Simulation summary

PtAl4Si (space group R-3m) by LDA -> electronic density of states near the Fermi level (within about 0.2 eV) 0.301 states/eV per atom
ordered In2SnSe0.5S0.5 (space group I-4) by GGA-PBEsol -> arithmetic mean of the Voigt and Reuss shear moduli 15.85 GPa, Young's modulus (Voigt–Reuss–Hill average) 42.12 GPa, maximum zone-centre phonon frequency ω_max of the modelled cell 220.1 cm-1, energy of mixing ΔE_mix (reference states: In2SnSe and In2SnS, both in space group I-42d) 1.015 meV per atom, Poisson's ratio (Hill) 0.328, longitudinal sound speed in the polycrystalline material 3.417 km/s
sodium indium zirconium selenide NaInZrSe3 (space group P21/m), on the lattice of AgInZrSe3 by PET-OMat-S (machine-learned potential) (remark: without LO-TO splitting) -> top zone-centre optical mode 297 cm-1
WRhAl (space group P3112) by r2SCAN+D3(BJ)+SOC -> volume per atom 14.4 Å³ per atom